Computed values

* AlFe$_5$ (C2/m): DFT (r2SCAN) saturation magnetization 2.03 T, spin polarization ratio at the Fermi level -47 %
* Rb2CaPbF6 (Fm-3m): DFT (r2SCAN) theoretical E$_g$^dir 5.48 eV, theoretical band gap with SOC 4.90 eV